DFT results

GFN1-xTB (tight binding) predicts that TaW2ZrSe6S2 (Pm) (remark: doubtful: it relaxed to a cell whose proportions differ from the given one's by over 8%) has a V/N of 19.2 Å³/atom.